At the DFT (r2SCAN) level, Nb₃Ru₅Ni₄ (Pmmm) ((100) biaxial strain, ε = -3%) shows a unit-cell parameter a of 3.919 angstrom, a lattice parameter b of 3.716 angstrom, a unit cell dimension c of 10.74 angstrom, a density of 10.81 g/cm³, a ⟨dNN⟩ of 2.572 angstrom and a distance from niobium to the closest atom in its first coordination shell of 2.556 angstrom.

At the HSE06+BSE level, silane (I-43m) ((111) biaxial strain, ε = -0.8%) shows a ground-state direct-exciton binding energy of 1.904 eV, an EX (lowest bright state) of 6.407 eV and a n_BSE(589 nm) of 1.726.

At the SevenNet-l3i5 (machine-learned potential) level, PuAsTe (P4/nmm) (remark: doubtful: it relaxed to a cell whose proportions differ from the given one's by over 8%) shows a softest optical mode frequency at q = 0 (negative if unstable) of 31.89 1/cm.

At the optB88-vdW level, HfWSiGe (P2₁/m) shows a V/N of 16.7 Å³/atom.